Simulation summary

According to DD-PBE0 on HSE06 geometries, Co replacing Ga in wurtzite GaN (charge -1, spin 3/2, about C3v symmetry) has a total cobalt spin population of 2.62 electrons, a total gallium spin population of 0.06 electrons and a total nitrogen spin population of 0.32 electrons.
At the r²SCAN on HSE06 geometries level, Co replacing Hf in monoclinic HfO2 [No. 14] (charge +1, spin 1, about C1 symmetry) (remark: a lower, rearranged state exists; the ground state is unsure) shows a total cobalt spin population of 1.03 electrons, a total hafnium spin population of -0.02 electrons and a total oxygen spin population of 0.98 electrons.
According to r²SCAN on HSE06 geometries, substitutional Co in diamond cubic Si [No. 227] (charge -2, spin 3/2, about Td symmetry) (remark: sensitive to the k-mesh) has a total cobalt spin population of 1.99 electrons and a total silicon spin population of 1.01 electrons.